DFT results

rhombohedral Rb2HfZr3O9 (R3m) | DFT-r2SCAN | net moment: 0.00 μB per atom
tetragonal BaZnBr4 (I4_1/a) | G₀W₀@r2SCAN (with r2SCAN's spin-orbit coupling added) | calculated least direct gap by G0W0 with spin-orbit coupling: 6.06 eV | calculated excess of the least direct gap over the band gap by G0W0 with spin-orbit coupling: 0.00 eV
orthorhombic CoTiTe2 (Cmce) | r2SCAN+rVV10 (remark: the magnetic order is undecided) | largest atomic moment: 1.30 μB | magnetisation: 0.00 T | size of the spin polarisation at Fermi level: 0.0 % | lead of parallel spins over the best other order: 0.0 meV per magnetic atom
orthorhombic ZrOsH3 (Cmcm) | DFT-r2SCAN | volume: 9.0 Å³ per atom
KBa2IO6 (Fm-3m) | DFT-HSE06 | calculated least direct gap: 4.97 eV
orthorhombic Cs2TiO2S (Cmcm) | r2SCANh | net moment: 0.00 μB per atom
orthorhombic Y2Se3 (yttrium sesquiselenide) (Pnma), no spin | DFT-r2SCAN | shear modulus: 37 GPa | Young's modulus: 95 GPa
hexagonal LaOs3BeB (P6_3/mmc) | DFT-r2SCAN | bulk modulus: 222 GPa
half-Heusler TiPdSn | DFT-r2SCAN | volume: 19.6 Å³ per atom
VO (Pmmn) | DFT-PBE | energy of formation: -1.66 eV per atom [experiment: VO (Fm-3m): formation enthalpy = -420 kJ/mol (298 K)]
Heusler Co2MnSb (Fm-3m), double counting: fixed, kelvin: 600 | PBEsol+DMFT at 600 K with a fixed double counting | magnetic ions' share of the states at the poorer edge of the gap by DMFT, taken as 0 if there is no gap or a wide band sets it: 0.0 %
K2SiO3 (Cmcm) | DD-r2SCANH | calculated band gap: 8.07 eV
tetragonal Rb4ScCr2F12 (I4_1md) | r2SCAN+U | energy of formation: -3.29 eV per atom
LaHfSbO6 (P-31c) | DFT-PBE | density: 6.69 g/cm³ | energy above competing phases: 26 meV/atom | cohesive energy: 6.25 eV/atom
monoclinic NaInI4 (sodium tetraiodoindate) (P2/c) | r2SCAN+rVV10 | density: 4.74 g/cm³ | energy above competing phases: 55 meV/atom | cohesive energy: 2.44 eV/atom
orthorhombic K2CuAs (Cmcm) | DFT-HSE06 | volume: 28.4 Å³ per atom
Ba4Co2Fe2O11 (R-3m) | DFT-r2SCAN | energy of formation: -2.17 eV per atom
monoclinic NiC2N2H8(C2O4) (C2/m) | r2SCAN+rVV10 | net moment: 0.00 μB per atom
monoclinic VMnB2 (P2_1/m) | DFT-r2SCAN | energy of formation: -0.62 eV per atom
cubic NiInF3 (Pm-3m) | r2SCAN+U | net moment: 0.00 μB per atom
PbGa2O4 (Ama2) | DFT-PBE | energy of formation: -1.65 eV per atom
monoclinic TiPN3 (Pm) | r2SCAN+rVV10 | density: 3.18 g/cm³ | energy above competing phases: 81 meV/atom | cohesive energy: 5.58 eV/atom
KLiS2O7 (C2) | DFT-HSE06 | calculated band gap: 7.51 eV
tetragonal Na2PrMn2As3 (I4/mmm) | DFT-r2SCAN | energy of formation: -0.86 eV per atom